Computed values

compound, symmetry, method, mean distance from Te to its 20 nearest neighbours [Å], mean distance from Se to its 20 nearest neighbours [Å]
Sr8Te3SeH8, "C2/m, monoclinic", HSE06, 3.753, 3.738